Simulation summary

According to PBEsol+DMFT, Ti3AlC [R-3m] has a largest long-lived d-shell local moment in the paramagnetic state of 0.125 μB, a maximum equal-time d-shell moment of 1.609 μB and a quasiparticle mass renormalisation of 1.230.
According to hybrid DFT (HSE06), a neutral Sc interstitial in AcScTeO6 [P312] (27-atom cell) has a calculated widest band gap in the vicinity of the Fermi level of 1.598 eV, a calculated energy gap between occupied and unoccupied states of 1.263 eV, a total spin magnetic moment of the cell of 0.995 μB and a highest spin moment of any atom of 0.236 μB.
At the r²SCAN+D3(BJ) level, KSnFBr2 [P21/m, No. 11] shows an electron band mass of 0.58 m_e.
At the r²SCAN+SOC level, the (1 0 1) face of W3RuIr2 [P4/mmm, No. 123] (10.7 Å thick layer) shows a DOS near EF (about ±0.2 eV) of 0.818 states/eV per atom.
According to DFT (r2SCAN), a neutral Zr vacancy (V_Zr) in HfZrAg [P4/nmm, No. 129] (24-atom supercell) has a DOS near EF (about ±0.4 eV) of 0.914 states/eV per atom.
At the DFT (r2SCAN) level, a slab model of the (100) surface of BeCN2 (with a thickness of about 9 Å, orientation given in the ordered crystal's own axes) shows an ionisation energy of 6.3 eV.
At the WC level, PdSiGe2P2 [P1, No. 1] (remark: doubtful: it includes the strain energy of another functional's geometry) shows a ΔEf of -0.2 eV per atom.
At the DFT-PBEsol level, MoNi6Zn [P4/mmm, No. 123] shows a DOS near EF (about ±0.4 eV) of 0.685 states/eV per atom.